TaN in Fm-3m, free-standing 0.99 nm diameter [100] nanowire, 32 atoms per repeat, as Ta16N16, 300 K, current along the wire | RPBE on rescaled r2SCAN geometries (remark: not checked against measurements; functionals differ widely on its moments) | ballistic conductance at -0.2 eV relative to the Fermi level 8.95 G₀ | ballistic conductance at -0.1 eV relative to the Fermi level 8.68 G₀ | ballistic conductance at +0.1 eV relative to the Fermi level 8.79 G₀ | ballistic conductance at +0.2 eV relative to the Fermi level 7.68 G₀
tetragonal titanium aluminide in P4/mmm, freestanding [110]-oriented nanowire, 1.14 nm in diameter,, hkl of the 4-atom cell, Al9Ti9 repeat unit (18 atoms), 300 K, longitudinal conduction | PBEsol on rescaled r2SCAN geometries (remark: not checked against measurements) | ballistic conductance 7.78 G₀ | ballistic conductance normalised to cross-sectional area 0.593 ×10¹⁵ S/m² | Sharvin conductance per unit area relative to the bulk value 0.668 | σ/σ_bulk (same constant τ) 0.384 | majority-spin fraction of the ballistic conductance 49 %
orthorhombic hafnium disilicide in Cmcm, freestanding [001]-oriented nanowire, 0.41 nm in diameter,, 3 atoms per unit cell, composition HfSi2, T = 300 K, transport along the wire axis | PBEsol + non-self-consistent spin-orbit coupling on rescaled r2SCAN geometries (remark: not checked against measurements; functionals differ widely on its moments; very sensitive to the Fermi level) | ballistic conductance 1.54 G₀ | ballistic conductance normalised to cross-sectional area 0.902 ×10¹⁵ S/m² | Sharvin conductance per unit area relative to the bulk value 2.17 | σ/σ_bulk (same constant τ) 1.17
PtAl2 in Fm-3m, free-standing 1.46 nm diameter [110] nanowire, 41 atoms per repeat, as Al27Pt14, 300 K, current along the wire | PBEsol on rescaled r2SCAN geometries (remark: not checked against measurements) | ballistic conductance 9.12 G₀ | ballistic conductance normalised to cross-sectional area 0.421 ×10¹⁵ S/m² | Sharvin conductance per unit area relative to the bulk value 0.473 | σ/σ_bulk (same constant τ) 0.304